First-principles data

Q: What does LDA give for PbCdTe2 (R-3m, rhombohedral) (remark: doubtful)?
A: The density of states within about 0.2 eV of the Fermi level is 0.146 states/eV per atom.

Q: What does PBEsol give for TiMo (Pm-3m, cubic)?
A: The volume is 15.3 Å³ per atom.